Simulation summary

rev-vdW-DF2 run on Sb substituting for one Ti atom 1.3 Å beneath the Si-terminated (021) surface of C49-TiSi2, axes a < c < b, Sb relaxes off the site (remark: this method missed its lab check on pure metals; the real surface would probably be partly covered by its own adatoms) finished: substitution energy (Sb taken from gaseous SbH3 minus 3/2 H2, Ti returned to solid Ti) = 0.80 eV
HSE06 on r2SCAN+rVV10 geometries run on Ho:Hf0.5Zr0.5O2 in the antipolar Pbca phase, 6.25 cation% Ho, with compensating V_O on 1.56% of O sites, stress-free, one quasi-random Hf15Zr15Ho2O63 cell (remark: not checked against measurements) finished: energy relative to the polar Pca21 phase = -6.6 meV per formula unit
DFT-HSE06 run on rutile tin(IV) oxide (space group P42/mnm), Ca dopant on a Sn site, charge +1, spin 3/2, about Cs symmetry, nucleus: Sn with 6 O at 2.00 to 2.11 Å, 2.09 Å from the atom with the most spin (remark: the ground state is unsure; the isotropic part lacks core polarization) finished: isotropic ¹¹⁹Sn hyperfine coupling a = 113 MHz, axial ¹¹⁹Sn hyperfine coupling b (A∥ = a + 2b) = -0.49 MHz
vdW-DF2 run on PH3 on the clean (001) surface of tetragonal β-Mo2N-type W2N, coverage 0.68 per nm², reacted: split into P (on W) and 3 × H (on W), 3 P-H bonds opened (remark: the same calculation in r2SCAN+rVV10 missed its lab check; the surface is metastable, as it has a lower form; other products may be lower) finished: reactive adsorption energy from the gas (negative if exothermic) = -2.84 eV
HSE06 ΔSCF run on amorphous InGaZnO4 with an amorphous SiO2 overlayer, added N atom (bonded to 1 Ga at 1.87 Å, 2 In at 2.09 to 2.11 Å and 1 Zn at 2.18 Å; 1.3 Å into the amorphous InGaZnO4 from the interface) at an O vacancy with added N (charge -1; 1.3 Å into the amorphous InGaZnO4 from the interface) in a stack (remark: atoms' shifts narrowly missed their lab check; one small model of the interface) finished: core-level N 1s binding energy (from the valence band maximum of amorphous InGaZnO4, calibrated to one measured line) = 393.39 eV
DFT-PBEsol run on bare Mo(110), band of the symmetric Mo-O stretch of O bonded to C and two Mo (mixed with the symmetric Mo-C stretch of C bonded to three Mo, O and W; one mode per cell) at the reacting site after the step W(CO)6 → W(CO)5* + CO*, 1.1 nm² cell (remark: the product may have lower forms) finished: mean length of the stretching bonds = 2.131 Å
r2SCAN+rVV10 run on otherwise H-covered Si(110), band of the bend of SiH bonded to three Si (4 modes per cell) beside the reacting site before the step BH3(g) → BH2* + H* (at two bonded surface atoms (bare Si and bare Si)), 1.3 nm² cell finished: harmonic wavenumber of the band's lowest mode = 616 cm-1, harmonic wavenumber of the band's highest mode = 641 cm-1
PBEsol on HSE06 geometries run on ordered Hf0.5Zr0.5O2 (space group Pc), defect pair of an Y dopant on a Hf site and an Al dopant on a Zr site, polar orthorhombic phase, Hf and Zr in alternate (001) planes, charge -1, spin 1/2, about C1 symmetry, nucleus: O with 2 Zr at 2.02 to 2.26 Å and 1 Hf at 2.14 Å, 2.59 Å from the atom with the most spin (remark: this charge is never the stable one) finished: isotropic ¹⁷O hyperfine coupling a = -9.87 MHz, axial ¹⁷O hyperfine coupling b (A∥ = a + 2b) = -18.1 MHz, quadrupole coupling eQVzz/h of ¹⁷O = 1.67 MHz, net spin on the atom (in its Voronoi cell) = 0.115 electrons
RPBE//rev-vdW-DF2 run on elementary step *SiBrI → *SiBr + *I over Sc/Si-terminated ScSi(010) (lattice parameters ordered c < a < b) (remark: not checked against measurements; an adsorbate has partly split) finished: reaction energy (each species adsorbed separately) = -1.48 eV
r2SCAN+rVV10 run on one Ar atom on free-standing monolayer 1H-MoS2 with one Mo vacancy, at the transition state for passing through finished: widening of the opening (mean in-plane move of the nearest Mo atoms away from the guest) = 0.13 Å
DFT-r2SCAN run on cubic AlOs (space group Pm-3m), Pd diffusion by exchange with a vacancy, on Os's site, paired with a vacancy of Os finished: Bader charge of Pd (in the lowest state) = -1.51 e, magnetic moment of Pd (in the lowest state) = 0 μB, relaxation volume (in the lowest state) = -0.6 Å³, shortest Pd-Al distance (in the lowest state) = 2.63 Å, shortest Pd-Os distance (in the lowest state) = 2.97 Å
r2SCAN+rVV10 run on SiH2Cl2 adsorption on the pristine WC(0001) slab with W termination, coverage 1.14 per nm², intact (remark: at best metastable, as a reacted form is lower in r2SCAN+rVV10) finished: net Bader charge on the adsorbate = -0.80 e, work function change on adsorption = 0.03 eV